Pt2GeSi [Pmc21], (010) surface, 18.0 Å film by DFT (PBEsol) → work function 4.7 eV